First-principles data

Formula	Space group	Theory	Remark	Alloy formation enthalpy from the C2/m parent compounds RhS₂O₈ and RhSe₂O₈ [meV per atom]
RhSeSO₈	Cm	r²SCAN-L	doubtful: it includes the strain energy of another functional's geometry	2.427